DFT results

1. Sc2HfCo3 (P4/mmm): DFT-r2SCAN Re εr at 633 nm wavelength 9.1, imaginary part of the dielectric function at 633 nm 14
2. Bi4Sr3 (Cmcm): r2SCAN+rVV10 Re εr at 633 nm wavelength 1.7, imaginary part of the dielectric function at 633 nm 22
3. BaCu2Sr2 (P4/mbm): DFT-r2SCAN Re εr at 633 nm wavelength -6.4, imaginary part of the dielectric function at 633 nm 13
4. FeMgRh2 (P4/mmm): DFT-r2SCAN Re εr at 633 nm wavelength 1.1, imaginary part of the dielectric function at 633 nm 33
5. La2Ni3OsSi4 (P-4m2): DFT-r2SCAN Re εr at 633 nm wavelength 2.1, imaginary part of the dielectric function at 633 nm 17
6. AsCaN (P21/m): DFT-r2SCAN Re εr at 633 nm wavelength 6.6, imaginary part of the dielectric function at 633 nm 11
7. Sr2Rh7P6 (P-421m): DFT-r2SCAN Re εr at 633 nm wavelength 5.2, imaginary part of the dielectric function at 633 nm 21
8. Se2Te4Ti3 (P3m1): r2SCAN+rVV10 Re εr at 633 nm wavelength 4.2, imaginary part of the dielectric function at 633 nm 7.5
9. CGa2La4 (I4/mmm): DFT-r2SCAN Re εr at 633 nm wavelength 1.1, imaginary part of the dielectric function at 633 nm 23
10. CaLaSn (P4/nmm): DFT-r2SCAN Re εr at 633 nm wavelength 7.1, imaginary part of the dielectric function at 633 nm 16
11. Ag3Br8Ir (R-3m): r2SCAN+rVV10 Re εr at 633 nm wavelength 2.9, imaginary part of the dielectric function at 633 nm 1.5
12. Ca3La3Ni4 (Amm2): DFT-r2SCAN Re εr at 633 nm wavelength -4.6, imaginary part of the dielectric function at 633 nm 19
13. Y3Mg3RhCuAl (P-6): DFT-r2SCAN Re εr at 633 nm wavelength -8.9, imaginary part of the dielectric function at 633 nm 20
14. CaS6Y4 (Cmcm): DFT-r2SCAN Re εr at 633 nm wavelength -0.62, imaginary part of the dielectric function at 633 nm 4.2
15. CoNi2B (Cmcm): DFT-r2SCAN Re εr at 633 nm wavelength -8.8, imaginary part of the dielectric function at 633 nm 19
16. IrZn8 (I4/mmm): DFT-r2SCAN Re εr at 633 nm wavelength -17, imaginary part of the dielectric function at 633 nm 19